crystal & symmetry & system & theory & remark & result \\
\hline
single Ar atom on freestanding 1L h-BN with one V_N defect & - & the relaxed defect's two sides differ, and one is called the upper & transition-state theory on rev-vdW-DF2 on r2SCAN+rVV10 geometries & not checked against measurements; rough, by a factor of ten or more; no tunnelling & base-10 logarithm of the membrane-crossing rate per opening in s⁻¹ from the gas phase at 1 bar and 25 °C -140.9; base-10 logarithm of the membrane-crossing rate per opening in s⁻¹ from the gas phase at 1 bar and 400 °C -59.2 \\
elementary step H$_2$* + F* → HF* + H* on tetragonal WSi$_2$(112) with Si termination & - & - & rev-vdW-DF2 & - & d(H–H) at the saddle point for the bond being cleaved 0.98 Å; length of the forming H-F bond in the transition state 1.24 Å; magnitude of the imaginary vibrational wavenumber at the saddle point, slab kept rigid 790 cm-1; net atomic Bader charges summed over the adsorbate in the transition state -0.80 e; ZPE correction to E$_a$,fwd 0.04 eV \\
dissociation of TiCl$_4$* into TiCl$_3$* and Cl* on the Si-terminated C54 TiSi$_2$(111) surface precovered with 17.6 Ti atoms/nm² & - & surface cell area 1.36 nm² & optB88-vdW//rev-vdW-DF2 & the same calculation in rev-vdW-DF2 missed its lab check on clean surfaces' barriers; it may split as it lands; the program warned about an electronic state & activation energy (E$_a$) relative to the adsorbed reactant state 0.16 eV \\
tin-doped Hf$_{0.5}$Zr$_{0.5}$O$_2$ in the polar Pca2_1 phase, Sn on 12.5% of cation sites & - & cell and ions relaxed to zero stress, single Hf$_{14}$Zr$_{14}$Sn$_4$O$_{64}$ SQS cell, single-domain state, 1 along the long axis, 3 along P measured from the fluorite phase & r2SCAN+rVV10 & not checked against measurements & elastic modulus C11 302 GPa; elastic modulus C22 387 GPa; elastic modulus C33 369 GPa; elastic modulus C23 116 GPa; elastic modulus C13 67 GPa; elastic modulus C12 117 GPa \\
monoclinic hafnium dioxide & P2$_1$/c & complex formed by a lanthanum atom occupying a hafnium lattice site and hydrogen at an interstitial site (La$_{Hf}$–H$_{i}$), total spin moment of 1 μB in the -1 charge state and 0 μB in the -2 charge state, with a metastable structure in the -1 charge state & hybrid DFT (HSE06) & one charge is never the lowest (negative U); the host also self-traps holes; such values missed their lab check & emission FWHM at 0 K for hole capture in charge state -2 0.48 eV \\
amorphous InGaZnO_x (In/Ga/Zn molar ratio 1/1/2) & - & Zn atom (bonded to 4 O; 3.27 Å from the defect) at an O vacancy (charge 0; the missing O was bonded to 1 In, 1 Ga and 1 Zn; nearest metals Ga at 1.4 Å, In at 1.8 Å, Zn at 2.4 Å, Zn at 3.2 Å and Zn at 3.3 Å) & DFT (r2SCAN) & such values missed their lab check; a learned potential made the glass & ⁶⁷Zn NQCC (C_Q) -17.7 MHz; EFG asymmetry parameter η 0.50 \\
low-cristobalite SiO$_2$(101) with 4.9 F per nm² & - & ligand transfer F* + BCl3 → Cl* + BFCl2, which hands Cl to a top Si atom (originally bonded to 3 O and 1 F), 1.63 nm² surface cell & rev-vdW-DF2//r2SCAN+rVV10 & r2SCAN+rVV10 missed its lab check on barriers & activation energy from the adsorbed state 1.38 eV; relative energy of the transition state, with the separated reactants as zero 1.11 eV; E$_a$,rev (from the adsorbed products) 1.45 eV; maximum energy climb along the path through desorption, from any state to a later one 1.38 eV \\
potarite (PdHg) & P4/mmm & r2SCAN structure & hybrid DFT (HSE06) & - & average Fermi velocity 13.4 ×10⁵ m/s \\
aqueous cleavage of the Si-O bond of Si(C2H5)(OH)2-OSiH3 (a cluster model of a low-k film or a silane's monolayer) by HF & - & 3 extra explicit H2O, [etchant] = 1 M, associative pathway & LC-ωPBE-D3(BJ)/SMD//B3LYP-D4 & this method missed its lab check; in ωB97M-V/SMD it lies below a neighboring minimum, so is no barrier from that side & Gibbs free energy difference ΔG at 25 °C of transition state 1 (Si-F formation accompanied by H transfer) with respect to the sum of the isolated reactants 68.0 kJ/mol; Gibbs free energy of the second transition state (H transfer) relative to the separated reactants at 25 °C 52.3 kJ/mol; ΔG(separated reactants → Si-O cleavage TS3) at 25 °C 52.3 kJ/mol \\
180° domain wall on the (10$\bar{1}$0) plane in wurtzite Al$_{0.833}$Ca$_{0.083}$Si$_{0.083}$N & - & IDB*-type inversion domain wall (zigzag), one random occupation of a 216-site cell & r2SCAN+rVV10 & - & mean Al bond length inside a domain 1.902 Å; mean Ca bond length inside a domain 2.223 Å; mean Si bond length inside a domain 1.790 Å; mean Al bond length at the domain wall 1.893 Å; mean Ca bond length at the domain wall 2.252 Å; mean Si bond length at the domain wall 1.789 Å \\
Si0.5Ge0.5(100), with OH on each dimer's Si and H on its Ge, on alternate sides of the row & - & butanethiol adsorbed, A = 1.22 nm², P = 10 Pa & transition-state theory on r2SCAN+rVV10 & not checked against measurements; one random arrangement of the alloy & lg θ$_{eq}$ for molecular adsorption at 250 °C, with no reactions considered -7.4 \\
Ruddlesden-Popper-type Sr$_2$SnO$_4$ & - & P42/ncm, zero stress, ideal RP cell axes, a ≤ b & DFT-LDA & the same calculation in r2SCAN+rVV10 missed its lab check & soft-mode wavenumber along a 149 cm-1; ω$_{soft}$ (E ∥ b) 149 cm-1; soft-mode frequency ω$_s$ in the c direction 186 cm-1; soft-mode share of the a-axis lattice permittivity 0.25; relative contribution of the soft mode to the lattice dielectric constant along b 0.25; soft-mode fraction of the ionic dielectric constant along c 0.42 \\
bare Pt(111) & - & tricarbonyl(2,3-dimethylbutadiene)ruthenium adsorbed, 1.07 nm² cell & r2SCAN+rVV10 & its electronic state is in doubt; the adsorbed molecule has a nearly broken bond & ΔE$_{ads}$ for the molecularly adsorbed state (negative = stable) -3.13 eV \\
gaseous GaCl2(OCH2CF3)⁺ & - & doublet, cation of: dichloro(2,2,2-trifluoroethoxo)gallium & ωB97X-D3(BJ) & - & vibrational zero-point energy 1.305 eV \\
clean (110) surface of RuAl & - & surface Ru atom (bonded to 6 Al and 4 Ru, and to Cl of the adsorbate; level with the adsorbate-free surface's top heavy atom; one of 3 alike) beside reacted WOCl4 (split into Cl3OW (on Al and Ru) and Cl (on Al and Ru)), surface coverage 1.00 nm⁻² & PBEsol ΔSCF on r2SCAN+rVV10 geometries & its lab check passed, but had no case like this; other products may be lower & Ru 3d5/2 BE shift from the substrate signal -0.04 eV \\
organosilica glass (SiCOH) with equimolar CH3 and Si (model composition Si$_{22}$C$_{22}$O$_{33}$H$_{66}$) & - & reaction Si-O + HCl → Si-Cl + H-O of one molecule with one Si-O bond, at one 1.64 Å bond picked for a low transition state, with the attacked Si bonded to O at 1.61, O at 1.64, O at 1.64 and C at 1.84 Å, and the leaving O to 2 Si at an angle of 127° to the bond & r2SCAN+rVV10 & the glass is a bond-switching model & ZPE(pre-reaction complex) − ZPE(free molecule) − ZPE(empty glass) 0.05 eV; zero-point contribution to the energy of reaction (referenced to the isolated molecule and pristine glass) 0.12 eV \\
zinc-blende GaP & F-43m & Co on Ga's site, charge -1, 3 unpaired electrons, no free-carrier scattering, 1e20 defects/cm³ & HSE06 (partly with r2SCAN force constants) + T-matrix and Boltzmann transport & the same calculation in r2SCAN missed its lab check on dopants that give free carriers; leaves out scattering by the defect's spin or reorientation; the change in the bonds probably reaches beyond the atoms calculated & phonon thermal conductivity at 300 K with the defect's mass mismatch but unchanged force constants 109 W/mK \\
NaTl-type ZnLi & - & - & LAK & not checked against measurements & areal ballistic conductance for transport normal to the (001) plane 0.899 ×10¹⁵ S/m²; areal ballistic conductance for transport normal to the (110) plane 0.874 ×10¹⁵ S/m²; areal ballistic conductance for transport normal to the (111) plane 0.903 ×10¹⁵ S/m²; average Sharvin conductance per unit area over all plane orientations 0.891 ×10¹⁵ S/m² \\
initially clean TiN(100) after adsorption of 5.6 H atoms per nm² & - & 0.71 nm² surface cell & r2SCAN+rVV10 & a rebuilt layer, which a real surface needn't reach & Φ 3.35 eV; work-function difference, modified minus unmodified surface 0.55 eV \\
Cu(111) (clean surface) & - & reaction Hf(NMe2)4 → Hf(NMe2)3* + NMe2* (Hf(NMe2)4 = tetrakis(dimethylamido)hafnium) at a full inhibitor layer of HCOOH (bound by HCOOH → CHO2* + ½ H2; 6.7 per nm²), 1.48 nm² supercell & optB88-vdW//r2SCAN+rVV10 & not checked against measurements; a lower path may exist; the inhibitors move aside, over an unknown barrier & transition-state level, with the zero of energy at the separated reactants -0.43 eV; activation barrier from the adsorbed state 0.72 eV \\
free pair of neutral argon and selenium atoms & - & lowest-energy electronic solution found, vs. two non-interacting atoms & scalar-relativistic CCSD(T) & not checked against measurements & energy relative to the separated atoms at R = 0.9 Å 173.3 eV; energy relative to the separated atoms at R = 1 Å 115.8 eV; energy relative to the separated atoms at R = 1.1 Å 76.55 eV; energy relative to the separated atoms at R = 1.2 Å 50.23 eV; energy relative to the separated atoms at R = 1.3 Å 32.88 eV; energy relative to the separated atoms at R = 1.4 Å 21.57 eV \\
gas-phase dissociative electron attachment e⁻ + MoO(NMe2) → MoO⁻ + NMe2 & - & - & r2SCAN-D4//ωB97X-D3(BJ) & not checked against measurements; a ground state's spin is unsure & 0 K thermochemical threshold energy 2.62 eV \\
amorphous InGaZnO_x (In/Ga/Zn molar ratio 2/1/1) & - & O atom (bonded to 2 In and 2 Zn; 3.94 Å from the defect) at an O vacancy holding two H (charge +2; as one H on metal and a hydroxyl; the missing O was bonded to 3 In; nearest metals In at 1.9 Å, In at 2.1 Å, In at 2.3 Å, In at 3.1 Å and Ga at 3.3 Å) & DFT (r2SCAN) & not checked against measurements; a learned potential made the glass; without the cell's charged background, about 0.2 eV higher per unit of positive charge; with the core hole its sign may differ & O 1s binding energy shift without final-state effects, relative to the O average in the defect-free film 0.89 eV; change in the atom's initial-state O 1s binding energy on introducing the defect 0.04 eV \\
amorphous silicon oxycarbide with 9% C and no H (modelled as Si42C10O64) & - & reaction Si-O + H2O → Si-OH + H-O of one molecule with one Si-O bond, at one 1.63 Å bond picked as typical, with the attacked Si bonded to 4 O, and the leaving O to 2 Si at an angle of 134° to the bond & r2SCAN+rVV10 & the glass is a bond-switching model; the attacked bond doesn't fully break & change in zero-point energy from the isolated gas molecule and empty glass to the transition state 0.00 eV; zero-point contribution to the energy of reaction (referenced to the isolated molecule and pristine glass) 0.12 eV \\
bare Ru(0001) slab & - & F atom (bonded to Mo) of intact adsorbed MoF6, surface coverage 0.99 nm⁻² & r2SCAN on r2SCAN+rVV10 geometries & at best metastable, as a reacted form is lower & atoms-in-molecules (AIM) charge on F in the ground state -0.57 e; q$_{Bader}$(F) with the core hole (hole charge included) 0.03 e; Bader electrons gained by the adsorbate upon core-hole creation (overestimates the charge transfer) 0.87 \\
2×2 Al adatom structure of clean AlN(000$\bar{1}$) & - & reaction NH3(g) → NH2* + H* (dissociative adsorption; NH2 goes to the Al adatom and H to the N rest atom) at an adatom and the nearest rest atom (bare Al and bare N), 1.00 nm² surface cell & r2SCAN+rVV10 & not checked against measurements & pre-reaction adsorption energy, negative when bound -1.90 eV; E(product) − E(separated reactants) -3.17 eV \\
initially unpassivated aluminum (110) surface with hydrogen adsorbed to an areal density of 1.1 atoms/nm² & - & 0.90 nm² surface cell & r2SCAN+rVV10 & - & back-bond scission count per cell 0.0 \\
gas-phase negative ion formation via e⁻ + AsBr3 → AsBr2⁻ + Br & - & - & B2GP-PLYP-D3(BJ)//ωB97X-D3(BJ) & not checked against measurements; a ground state's spin is unsure & 0 K thermochemical threshold energy 0.69 eV \\
gaseous BH(NMe3) & - & name: hydrido(trimethylamine)boron & binary-encounter-Bethe (BEB) theory on Hartree-Fock orbitals with an ωB97M-V threshold & not checked against measurements; a ground state's spin is unsure & 8 eV total electron ionisation (EI) cross-section 0.994 Å²; 10 eV total electron ionisation (EI) cross-section 1.95 Å²; 12 eV total electron ionisation (EI) cross-section 2.68 Å²; 15 eV total electron ionisation (EI) cross-section 3.67 Å²; 20 eV total electron ionisation (EI) cross-section 6.15 Å²; 30 eV total electron ionisation (EI) cross-section 10.1 Å² \\
4H-carborundum & - & palladium at an interstitial site (Pd$_{i}$), in the lowest-energy configuration along its migration path & hybrid DFT (HSE06) & a rival form or path lies close; not checked against measurements & relaxation volume of the defect with charge 0 19.5 Å^3 \\
reaction ReO$_3$H(g) → ReO$_2$H(g) + O(g) & - & - & ωB97M-V//ωB97X-D3(BJ) & not checked against measurements; a ground state's spin is unsure & energy required to break the bond at T = 0 K 6.48 eV \\
the aqueous cleavage of the B-O bond of B(OH)2-OSi(OH)3 (a cluster model of borosilicate glass) by HF with acetic acid & - & 3 further explicit waters, etchant at 1 mol/L, its parts already together, associative path & PBE0-D3(BJ)/SMD//B3LYP-D4 & this method missed its lab check & Δ‡G at 25 °C (greatest increase from the reactants or any preceding local minimum) 40.6 kJ/mol; log10 of the Eyring rate constant per bond (s⁻¹) at 25 °C and 1 M preassociated etchant 5.7 \\